Calculated properties

At the G0W0 from r2SCAN, with spin-orbit coupling where it matters, averaged at 300 K, over all directions level, InScTe<sub>3</sub> (Cmc2<sub>1</sub>, #36) (start: r²SCAN, carriers: holes) shows a direction-averaged hole mass from G0W0 of 0.43 m_e.

According to G0W0 from r2SCAN, with spin-orbit coupling where it matters, averaged at 300 K, over all directions, AlIn<sub>2</sub>N<sub>3</sub> (Cmc2<sub>1</sub>, #36) has a direction-averaged hole mass from G0W0 of 1.551 m_e.

According to G0W0 from r2SCAN, with spin-orbit coupling where it matters, averaged at 300 K, over all directions, SrLiAs (Pnma, #62) has a direction-averaged hole mass from G0W0 of 0.505 m_e.

At the G0W0 from r2SCAN, with spin-orbit coupling where it matters, averaged at 300 K, over all directions level, LuLaO<sub>3</sub> (Pnma, #62) shows a direction-averaged hole mass from G0W0 of 1.47 m_e.

According to G0W0 from r2SCAN, with spin-orbit coupling where it matters, averaged at 300 K, over all directions, Cd<sub>3</sub>Te<sub>2</sub>Se (Cc, #9) has a direction-averaged hole mass from G0W0 of 0.536 m_e.

According to G0W0 from r2SCAN, with spin-orbit coupling where it matters, averaged at 300 K, over all directions, Cd<sub>2</sub>Ge<sub>3</sub>O<sub>8</sub> (P4<sub>3</sub>32, #212) has a direction-averaged hole mass from G0W0 of 4.77 m_e.